Simulation summary

With GGA-PBE, we obtain for wurtzite boron monoarsenide (+1% (0001) biaxial strain) a strain perpendicular to the (0001) plane of -0.124 %.